Simulation summary

VCr<sub>2</sub>Co<sub>3</sub>Rh<sub>2</sub> (C2/m) by SevenNet-0 (machine-learned potential) => energy of formation -0.05 eV per atom
CuNi<sub>3</sub>Al<sub>6</sub> (Amm2) by DFT (PBEsol) => energy of formation -0.42 eV per atom
LaHfSbO<sub>6</sub> (P312) by DFT (PBEsol) => energy of formation -2.84 eV per atom
SnGe<sub>2</sub>Si<sub>2</sub>C (Cm) by MS2 (remark: doubtful: it includes the strain energy of another functional's geometry) => energy of formation 0.37 eV per atom
HfNbN<sub>2</sub> (Pbcm) by BEEF-vdW (remark: doubtful: it includes the strain energy of another functional's geometry) => energy of formation -1.35 eV per atom
Ag<sub>2</sub>Cu<sub>3</sub>Al<sub>2</sub> (P3m1) by HSE06 hybrid DFT => energy of formation -0.02 eV per atom
Sr2Ag2Ga (C2/c) by AM05 (remark: doubtful: it includes the strain energy of another functional's geometry) => energy of formation -0.34 eV per atom
Na5HF4 (C2/m) by vdW-DF2 (remark: doubtful: it includes the strain energy of another functional's geometry) => energy of formation -2.56 eV per atom
CaTaIr (P4/nmm) by BEEF-vdW (remark: doubtful: it includes the strain energy of another functional's geometry) => energy of formation -0.39 eV per atom
MoNi4 (I4/m) by r2SCAN meta-GGA => energy of formation -0.04 eV per atom
La4PtPd3 (Pmm2) by HSE06 hybrid DFT => energy of formation -1.05 eV per atom
VCr<sub>8</sub> (I4/mmm) by rMS-RPBEl (remark: doubtful: it includes the strain energy of another functional's geometry) => energy of formation 0.08 eV per atom